DFT results

When the reaction RuOF4* → RuOF3* + F* on Ru(0001) precovered with 15.7 Zn per nm² (1.02 nm² cell) is calculated with rev-vdW-DF2 (remark: this method missed its lab check on clean surfaces' barriers; an adsorbed state may be short-lived; the barrier may be far too high, as the path may not begin at the reactant's lowest pose), the forward activation barrier from the adsorbed reactant is 0.44 eV.